r2SCAN with HSE06 band edges run on Tl on InP(110) (remark: this method failed a lab check: a barrier's change between two contacts on one III–V crystal; this method failed a lab check: a barrier's change between two nitrides or other such compounds on Si or Ge) finished: electron barrier = 0.373 eV, hole barrier = 0.964 eV
r²SCAN run on LuRu2Ga (space group Fm-3m) finished: density = 11.81 g/cm³, energy above competing phases = 138 meV/atom, cohesive energy = 5.27 eV/atom, states at Fermi level = 1.24 per eV per atom
r2SCAN+rVV10 with HSE06 band edges run on Sr2NBr(0001)/MoSe2(0001) stack finished: valence offset (film less substrate) = -0.484 eV, conduction offset (film less substrate) = 0.993 eV
r2SCAN+rVV10 run on Fm-3m KBr(100) on R-3 Y6WO12(11-20) finished: work of separation = 0.676 J/m², shortest distance across = 2.57 Å, interface dipole = 0.523 eV
r²SCAN run on Ti3GaC (space group Cmcm) finished: shear modulus = 115 GPa, Young's modulus = 278 GPa
r²SCAN run on Nb2BS MAX phase finished: volume = 14 Å³ per atom
r2SCAN+rVV10 run on c-BN(100) covered by YGe3(010) finished: shortest distance across = 2.15 Å, interface dipole = -3.87 eV
HSE06 + spin-orbit coupling run on InAs/In0.8125Al0.1875As0.9375P0.0625 heterojunction, pseudomorphic on InP(001) finished: electron barrier from the first layer into the second = 0.294 eV, hole barrier from the first layer into the second = 0.188 eV, computed first layer's gap = 0.319 eV, computed second layer's gap = 0.801 eV
r2SCAN+rVV10 with HSE06 band edges run on SrO(100)/BaO(100) stack, fit 2 finished: valence offset (film less substrate) = -0.929 eV, conduction offset (film less substrate) = 0.619 eV
r2SCAN+rVV10 run on TiO2(101) (I41/amd) covered by CdCl2(0001) finished: work of separation = 0.290 J/m², shortest distance across = 2.21 Å, interface dipole = 0.238 eV
an estimate of the branch point (r2SCAN+rVV10) run on Hg4InGa7O16 (space group Pmc21) finished: height of the branch point above the valence-band top = 2.42 eV
r2SCAN+rVV10 run on P21/c HfO2(111) on P63/mmc LaSeF(10-10) finished: work of separation = 1.00 J/m², shortest distance across = 2.02 Å, interface dipole = 0.234 eV
r²SCAN run on film of Mg on InAs(110) finished: interface energy = -0.404 J/m²
r2SCAN+rVV10 with HSE06 band edges run on Fm-3m NaF(100) on P-4m2 HgCdTe2(112) [zincblende (110)], fit 2 finished: valence offset (film less substrate) = -4.51 eV, conduction offset (film less substrate) = 3.89 eV
r2SCAN+rVV10 run on TaRu(101) covered by Pd(111), fit 2 finished: work of separation = 4.86 J/m², shortest distance across = 2.40 Å, contact potential = 0.592 eV
r2SCAN+rVV10 with HSE06 band edges run on P-3m1 SnSe2(0001) on Fm-3m CdO(100) finished: valence offset (film less substrate) = -0.318 eV, conduction offset (film less substrate) = 0.0722 eV
r2SCAN+rVV10 run on Pm-3m RuAl(111) on Pmn21 Cu2HgSiS4(010) (remark: this method failed a lab check: work of separation) finished: work of separation = 2.23 J/m²
r2SCAN+rVV10 run on Cd3Te2Se (space group Cc) finished: net magnetic moment = 0.0 μB per atom
r2SCAN+rVV10 run on SiGe(110) covered by InN(11-20) finished: work of separation = 2.40 J/m², shortest distance across = 1.73 Å, interface dipole = -0.861 eV
r2SCAN+rVV10 run on Re(0001) on W-terminated tungsten carbide-type WC(0001) finished: work of separation = 5.76 J/m², work of adhesion (at most twice the metal's surface energy) = 5.76 J/m², contact angle = 37.1 degrees, spacing = 2.31 Å
r²SCAN run on Al2O3–MoSn interface (remark: a learned potential made the glass) finished: work function of the parted electrode = 4.42 eV, unrelaxed work of separation = 0.316 J/m²
r2SCAN with HSE06 band edges run on CoSi2 on Cd2SeTe(001) (remark: this method failed a lab check: a barrier's change between two contacts on one III–V crystal; this method failed a lab check: a barrier's change between two nitrides or other such compounds on Si or Ge) finished: electron barrier = 0.542 eV, hole barrier = 0.555 eV
r2SCAN+rVV10 with HSE06 band edges run on CaO2H2(0001)/NiBr2(0001) stack finished: valence offset (film less substrate) = 1.03 eV, conduction offset (film less substrate) = 3.89 eV
r2SCAN+rVV10 with HSE06 band edges run on C2/m In2Si2O7(110) on Fd-3m Si(111) finished: valence offset (film less substrate) = -3.74 eV, conduction offset (film less substrate) = -0.0808 eV